beta-ZrSi (space group Cmcm), (010) surface, 10.0 Å film | GGA-PBE | mean distance to the nearest neighbour: 2.675 Å | distance between the film's outermost nuclei: 7.452 Å | shortest distance between two atoms: 2.650 Å
MgS, (001) film, about 10 Å thick | HSE06@PBE | electron affinity: 2.22 eV
PdPtBr4, sheet | r2SCAN+D3(BJ)-ATM+SOC (remark: doubtful: it includes the strain energy of another functional's geometry) | formation energy: -0.42 eV per atom
orthorhombic SnGeSi₂O₈ (space group Imm2, no. 44), V_Si⁰ (site 1 of 2), 36-atom cell | PBE+D3 (remark: doubtful: the moment doesn't fit the electron count, so bands are partly filled on this k-mesh) | net spin moment of the cell: 3.778 μB | largest spin moment on one atom: 0.447 μB